Calculated properties

We ran r2SCAN on a neutral Cd vacancy (site 1 of 3) in Cd3HgZn4S8 in Pm (32-atom cell) and found that its calculated widest gap near the Fermi level is 1.592 eV and its calculated gap between filled and empty levels is 0.000 eV.